sodium hexafluoroplatinate (Na2PtF6) [P-3m1] was studied in DFT (PBEsol), where its wavenumber of the lowest-lying optical phonon at the Brillouin zone centre (negative if imaginary) equals -111.1 1/cm, its orientationally averaged electronic relative permittivity ε_r,∞ equals 2.496, its n_∞ (orientational average) equals 1.580 and its Δn (n_e − n_o) equals -0.078. In the lab, Na2PtF6 (P321) shows a refractive index of 1.469 (single crystal, middle principal value).
FrKLiAuTe2 [P3m1] was studied in PET-MAD-S 1.6 (machine-learned potential), where its cell volume per atom equals 34.4 A^3/atom.
copper (Cu) was studied in DFT (PBEsol), where its unit-cell edge length a equals 3.568 Å, its calculated density equals 9.291 g/cm^3 and its average nearest-neighbor distance equals 2.523 Å. As measured, it has a = 3.61 Å (cubic) and a density of 8.93 g/cm³ (wire).
Na2CuSnCl6 [R3] was studied in MACE-MPA-0 (machine-learned potential), where its cell volume per atom equals 25.1 A^3/atom.